Simulation summary

the previously adsorbate-free (110) face of rutile-structure TiO2 loaded with 7.8 HBr per square nanometer (surface unit cell of 1.15 nm²) was studied in r2SCAN+rVV10 (remark: sensitive to the slab's thickness), where its number of back bonds broken in the simulation cell equals 0.0. Within r2SCAN+rVV10, an initially adsorbate-free β-Ga2O3(010) surface in a rearranged configuration, carrying adsorbed H at 14.6/nm² (surface unit cell of 1.37 nm²) (remark: a rebuilt layer, which a real surface needn't reach) is found to have a number of back bonds broken in the simulation cell of 17. H adsorbed on clean Al(111), coverage 14.5 nm⁻² (surface unit cell of 0.83 nm²) was studied in r2SCAN+rVV10 (remark: a rebuilt layer, which a real surface needn't reach), where its number of back bonds broken in the simulation cell equals 15. Within r2SCAN+rVV10, initially bare α-quartz SiO2(0001), closed by siloxane bridges, after adsorbing 1.4 HCl per nm² (1.44 nm² cell) (remark: a rebuilt layer, which a real surface needn't reach) is found to have a number of back bonds broken in the simulation cell of 2.